First-principles data

- Sn4C5 [No. 12], in the Sn4N5 lattice: HSE DOS near EF (about ±0.2 eV) 0.461 states/eV per atom
- RbKHgSb [No. 187]: r²SCAN DOS near EF (about ±0.2 eV) 0.530 states/eV per atom
- Mn3STe2 [Imm2]: GGA-PBEsol (remark: not the ground state) DOS near EF (about ±0.2 eV) 0.647 states/eV per atom, spin polarization around the Fermi energy -43.62 %, largest single-site spin moment (m_max) 4.231 Bohr magnetons
- Sn5C4O [No. 166]: HSE DOS near EF (about ±0.2 eV) 0.169 states/eV per atom
- Sn2TiS3Te3 [No. 156]: mBEEF (remark: doubtful) DOS near EF (about ±0.2 eV) 0.313 states/eV per atom
- ordered InSbSe1.5Te1.5 [No. 44]: r²SCAN DOS near EF (about ±0.2 eV) 0.473 states/eV per atom
- BaSrPbRuO6 [No. 216]: r²SCAN+rVV10 (remark: not the ground state) DOS near EF (about ±0.2 eV) 0.126 states/eV per atom, spin polarization around the Fermi energy -20.93 %, largest single-site spin moment (m_max) 1.879 Bohr magnetons
- Pt2Cu4Al [No. 160], in the Ni2Cu4Al lattice: r²SCAN DOS near EF (about ±0.2 eV) 0.319 states/eV per atom